Calculated properties

compound & space group & system & theory & result \\
\hline
SrZn2Y & Fm-3m, no. 225 & - & rMS-RPBEl & density of states within about 0.2 eV of the Fermi level 0.704 states/eV per atom; mean Fermi velocity 4.587 10⁵ m/s \\
Li2Hg2PSb & R3m, no. 160 & - & HSE06 hybrid DFT & density of states within about 0.2 eV of the Fermi level 0.034 states/eV per atom \\
HfTiNbGe & P4mm & on the lattice of HfTiNbSn & r2SCAN meta-GGA & density of states within about 0.2 eV of the Fermi level 0.767 states/eV per atom; mean Fermi velocity 3.250 10⁵ m/s \\
WMoO4 & Cmmm, no. 65 & - & r2SCAN meta-GGA & density of states within about 0.2 eV of the Fermi level 0.296 states/eV per atom; Drude plasma energy (mean over directions) 4.146 eV; resistivity times mean free path, ρλ (mean over directions) 15.68 10⁻¹⁶ Ω m² \\
Zr2AgAl2 & P4/mbm, no. 127 & - & r²SCAN+rVV10 & density of states within about 0.2 eV of the Fermi level 0.399 states/eV per atom \\
Mg2RuGa3 & R-3m & -3% biaxial strain in the (0001) plane & HSE06 hybrid DFT & density of states within about 0.2 eV of the Fermi level 0.256 states/eV per atom; energy relative to the unstrained cell 18.25 meV/atom; mean in-plane stress, positive in tension -6.372 GPa \\
PtZn2Cu & Cmmm, no. 65 & - & r2SCAN meta-GGA & density of states within about 0.2 eV of the Fermi level 0.296 states/eV per atom; mean Fermi velocity 8.486 10⁵ m/s; Drude plasma energy (mean over directions) 7.162 eV; resistivity times mean free path, ρλ (mean over directions) 9.860 10⁻¹⁶ Ω m² \\
VMn3Sn2C2 & P3m1, no. 156 & - & optPBE-vdW & density of states within about 0.2 eV of the Fermi level 0.541 states/eV per atom; spin polarisation near the Fermi level -40.60 %; largest spin moment on one atom 2.099 μB \\